Simulation summary

| Crystal | Symmetry | System | Method | Result |
|---|---|---|---|---|
| tetragonal Ga2S2Te | #109 | +3% uniaxial strain along [100] | r2SCAN | lowest q = 0 optical phonon frequency ν_opt (minus sign if imaginary) 50.76 cm-1; mean high-frequency relative permittivity 5.772; mean long-wavelength refractive index 2.403 |
| HfTiSn2C4 | P3m1 | -1% biaxial strain in the (11-20) plane | r2SCAN | lowest q = 0 optical phonon frequency ν_opt (minus sign if imaginary) 63.27 cm-1; mean high-frequency relative permittivity 10.77; mean long-wavelength refractive index 3.282 |
| rhombohedral GaAl6Sb7 | #160 | - | r2SCAN | lowest q = 0 optical phonon frequency ν_opt (minus sign if imaginary) 29.76 cm-1; direction-averaged lattice contribution to the thermal conductivity at room temperature 40.49 W/m-K; basal-plane (⊥ c) lattice thermal conductivity at room temperature 44.30 W/m-K; lattice thermal conductivity in the c direction at room temperature 32.89 W/m-K; mean κ_lat of the monoisotopic crystal at room temperature 41.75 W/m-K |
| monoclinic CoNi3Al2 | #10 | - | MACE-MPA-0 (machine-learned potential) | lowest q = 0 optical phonon frequency ν_opt (minus sign if imaginary) 98.77 cm-1 |
| monoclinic Nb4Cu | #12 | - | MACE-MPA-0 (machine-learned potential) | lowest q = 0 optical phonon frequency ν_opt (minus sign if imaginary) 91.76 cm-1 |
| FrLiHgS2 | I-4m2 | - | r2SCAN | lowest q = 0 optical phonon frequency ν_opt (minus sign if imaginary) 39.11 cm-1; mean high-frequency relative permittivity 5.160; mean long-wavelength refractive index 2.272 |
| trigonal LuHfNbO6 | #163 | - | r2SCAN | lowest q = 0 optical phonon frequency ν_opt (minus sign if imaginary) 49.17 cm-1; mean high-frequency relative permittivity 4.516; mean long-wavelength refractive index 2.125; birefringence Δn (n_e − n_o) -0.239 |
| tetragonal MgIrZn2 | #119 | - | PBEsol | lowest q = 0 optical phonon frequency ν_opt (minus sign if imaginary) 116.2 cm-1 |